Simulation summary

crystal	space group	system	theory	result
tantalum mononitride	P$\bar{6}$m2	-	r2SCAN meta-GGA	mean net Bader charge per Ta atom 1.62 e; mean net Bader charge per N atom -1.62 e
monoclinic (P21/c) ZrO2 with Mg on 3.12% of the cation sites and Ta on 6.25% of the cation sites	-	stress-free, one quasi-random Zr29Ta2MgO64 cell	r²SCAN+rVV10	average Bader charge per Ta atom 3.04 e; average Bader charge per Zr atom 2.68 e; average Bader charge per Mg atom 1.78 e; average Bader charge per O atom -1.34 e